1. (10-14) facet of NiCl2, top Ni atom (originally bonded to 5 Cl) carrying 2 CO, 1.44 nm^2 surface supercell: r2SCAN+rVV10 atoms-in-molecules (AIM) Bader charge of Ni 1.11 e, total Bader charge on the ligands 0.02 e, outward shift of the Ni atom 0.29 Å, shortest Ni–surface bond length 2.38 Å, number of surface bonds retained by the Ni atom 4